First-principles data

DFT (r2SCAN) predicts that Ga9La3Pt2 (Immm) has a color coordinate L* of 81, an a* value of -1, a colour coordinate b* of 4 and a C*ab of 4.
DFT (r2SCAN) gives Cu12Pd3Pt (P4/mmm) a color coordinate L* of 83, an a* value of 1, a colour coordinate b* of 7 and a C*ab of 7.